MoSi4Ti2V in Pmm2 by DFT-PBEsol -> computed electronic band gap 0.00 eV